Calculated properties

HfPd4Al3 (R-3m), (11-20) surface, 6.6 Å film / PBEsol / specific surface energy 1.45 J/m^2